Y2MnPd3Si4 (P-4m2) by r²SCAN => slope of ln(magnetic moment) vs. ln(volume) 0.74, bulk modulus B 126 GPa